Formula	Space group	Case	Functional	Remark	Result
paramontroseite VO2	-	(010) in-plane biaxial strain of -2.4%	hybrid DFT (HSE06)	-	magnetic moment 0.33 μB per atom
ordered Ba0.5Sr0.25Ca0.25S	#10	+0.75% axial strain in the [100] direction	DFT (r2SCAN)	-	energy relative to the unstrained cell 0.337 meV/atom; uniaxial stress, positive in tension 0.496 GPa
SnTiNb2S8	#2	-	vdW-DF-cx	doubtful: it includes the strain energy of another functional's geometry	formation energy -1.02 eV per atom
BeCdGe2As4	I-4	+1% uniaxial strain along [001]	hybrid DFT (HSE06)	-	volume 22.5 Å³ per atom
Al4GeO8	#12	-	r²SCAN+D3(BJ)	doubtful: it includes the strain energy of another functional's geometry	formation energy -2.99 eV per atom
Zn3Cu3Mg2	#38	-	DFT (r2SCAN)	-	volume 14.3 Å³ per atom
ZrLiCsBr4Cl2	#5	-	DFT-PBEsol	-	volume 34.8 Å³ per atom
C11b PdTi2	-	-2.25% strain along the [100] axis, no transverse cell relaxation	EAM (force field)	-	energy relative to the unstrained cell 4.092 meV/atom; uniaxial stress, positive in tension -3.467 GPa
Cs2CaTe2	Ibam	-	DFT-PBEsol	-	electron effective mass 0.29 electron masses
Pb3ZnSe2Te2	R3m	-	hybrid DFT (HSE06)	-	density 7.530 g/cm³; mean distance to the nearest neighbour 2.905 Å; lattice constant a 4.344 Å; lattice constant c 44.54 Å; mean distance from the Zn site to its 6 nearest neighbours 2.961 Å
CsLaCdTe3	Cmcm	-	DFT (LDA)	doubtful: it includes the strain energy of another functional's geometry	formation energy -1.10 eV per atom
ordered GeS0.5Se0.25Te0.25	#8	pressurized to 1.5 GPa	B3LYP	-	computed band gap 0.89 eV